DFT results

PtHf2Se4S2 (P-3m1, #164) by r2SCAN+D4 -> heat of formation -1.27 eV/atom
LiGaSi2N4 (Pmn21, #31) by r2SCAN+rVV10 -> magnetic moment per atom 0.00 μB/atom